Simulation summary

We ran DFT (r2SCAN) on an O atom (bonded to 2 In and 2 Ga; 3.08 Å from the defect) at interstitial H (charge +1; as a hydroxyl; nearest metals Zn at 2.2 Å, In at 2.6 Å, Ga at 2.7 Å, In at 2.8 Å and Ga at 2.9 Å) in amorphous InGaZnO4 (remark: such values missed their lab check; a learned potential made the glass) and found that its ¹⁷O quadrupolar coupling constant C_Q is -2.65 MHz and its EFG asymmetry parameter η is 0.33.